Calculated properties

non-SCC DFTB+LJ (tight binding) predicts that a freestanding sheet of MoS$_{2}$ (isotropic in-plane strain of +0.5%) has a calculated energy band gap of 0.0 eV. r2SCAN meta-GGA gives HgS (space group P6$_{3}$mc) a calculated energy band gap of 0.0 eV. When HgS (α (trigonal)) is measured, the band gap is 2.0 eV.